Calculated properties

Ta2InC (P63/mmc) by r2SCAN -> λ at the reflectance dip 600 nm, reflectance at the dip 44 %
Mg₂Ag₂Zn₃ (No. 12) by r2SCAN -> λ at the reflectance dip 440 nm, reflectance at the dip 70 %
BaMg₄In₈ (No. 139) by r2SCAN -> λ at the reflectance dip 650 nm, reflectance at the dip 73 %
Au₃ZrTe₄ (No. 215) by r2SCAN+rVV10 -> λ at the reflectance dip 420 nm, reflectance at the dip 34 %
Ca₂YPt₄Ge₃ (No. 115) by r2SCAN -> λ at the reflectance dip 470 nm, reflectance at the dip 39 %
NbO (No. 221) by r2SCAN -> λ at the reflectance dip 440 nm, reflectance at the dip 46 %
TiRhPd₂ (No. 123) by r2SCAN -> λ at the reflectance dip 440 nm, reflectance at the dip 62 %
Ba₂SiN₂ (No. 64) by r2SCAN -> λ at the reflectance dip 660 nm, reflectance at the dip 19 %
BaPdTlPb (Cmc21) by r2SCAN -> λ at the reflectance dip 610 nm, reflectance at the dip 48 %
Ca2RhIn6 (P-3m1) by r2SCAN -> λ at the reflectance dip 470 nm, reflectance at the dip 55 %
CaScZr₂N₄ (No. 74) by r2SCAN -> λ at the reflectance dip 670 nm, reflectance at the dip 2 %
PdAg₂Bi (No. 216) by r2SCAN -> λ at the reflectance dip 440 nm, reflectance at the dip 54 %
Ti₂Co₂CuAl₅ (No. 127) by r2SCAN -> λ at the reflectance dip 510 nm, reflectance at the dip 49 %
Ca₄Pt₃Ge (No. 25) by r2SCAN -> λ at the reflectance dip 690 nm, reflectance at the dip 42 %
Ba₃AlO (No. 221) by r2SCAN+rVV10 -> λ at the reflectance dip 410 nm, reflectance at the dip 27 %
Ca₂IrGe₂ (No. 127) by r2SCAN -> λ at the reflectance dip 460 nm, reflectance at the dip 39 %
Sc₃Al₂Ge₄ (No. 12) by r2SCAN -> λ at the reflectance dip 420 nm, reflectance at the dip 49 %
Sc₂Rh₃Pt₃ (No. 47) by r2SCAN -> λ at the reflectance dip 540 nm, reflectance at the dip 47 %
YSc₃Pd₈Sn₄ (No. 166) by r2SCAN -> λ at the reflectance dip 460 nm, reflectance at the dip 33 %
ZrNbAl (No. 139) by r2SCAN -> λ at the reflectance dip 520 nm, reflectance at the dip 49 %
Y₃ScMg₁₂ (No. 123) by r2SCAN -> λ at the reflectance dip 490 nm, reflectance at the dip 46 %
YPt₄In₄ (No. 194) by r2SCAN -> λ at the reflectance dip 400 nm, reflectance at the dip 40 %
LaNi₂SnGe (No. 129) by r2SCAN -> λ at the reflectance dip 390 nm, reflectance at the dip 35 %
Y3Mg2In4 (C2/m) by r2SCAN -> λ at the reflectance dip 440 nm, reflectance at the dip 48 %